Calculated properties

With DFT-PBEsol, we obtain for ordered YAs₀.₂₅P₀.₅Sb₀.₂₅ (space group #74) (Imma-ordered, unlike-pair fraction 46%) a formation energy of -1.5 eV per atom.
With DFT-PBEsol, we obtain for ordered Ge₀.₅Sn₀.₂₅Si₀.₂₅O₂ (space group #47) (uniaxial strain ε = +2% along [001]) a volume of 10 Å³ per atom.